Computed values

## ordered LaGa0.5Al1.5(0001) surface (space group R-3m)
RPBE results
adsorption energy of N by RPBE: -1.02 eV